{"formula": "NbBeB", "sg": "P-6m2, No. 187", "xc": "r²SCAN", "E_form [eV atom⁻¹]": -0.7}